Simulation summary

1. ordered Mg₀.₅Zn₀.₅O (Pmc2₁), niobium replacing magnesium (Nb_Mg), ordered alloy, chemical potentials referenced to the elemental phases: r2SCAN with HSE06 band edges (remark: an unsure finite-size correction; not checked against measurements) formation energy with Fermi level in mid gap -0.14 eV, most stable charge with Fermi level in mid gap 3 e
2. IrO₂ (iridium oxide) (P4₂/mnm), vanadium interstitial: r2SCAN meta-GGA (remark: not checked against measurements) solution energy (against bulk V) -0.72 eV